r2SCAN+U run on Cu2Mn3CrP6O24 [P1, #1] finished: site moments (Cr) = 2.38 μB
r2SCAN meta-GGA run on Ag2CuSr8 [Cm, #8] finished: site moments (Cu) = 0.04 μB
r2SCAN+rVV10 run on C16H20Cl2CuN4O10 [P-1, #2] finished: site moments (Cu) = 0.65 μB
r2SCAN+U run on MnPuF6·3H2O [Cc, #9] finished: site moments (Mn) = 4.18 μB, site moments (Pu) = 3.62 μB
r2SCAN meta-GGA run on Ga3Pt12Mo [P4/mmm, #123] finished: site moments (Mo) = 0.65 μB
r2SCAN meta-GGA run on Pd3Ni4Co [I4/mmm, #139] finished: site moments (Co) = 2.20 μB, site moments (Ni) = 0.92 μB
r2SCAN+rVV10 run on EuTl2P2S7 [P-1, #2] finished: site moments (Eu) = 6.42 μB
r2SCAN meta-GGA run on KNa2NpF6 [R3] finished: site moments (Np) = 3.41 μB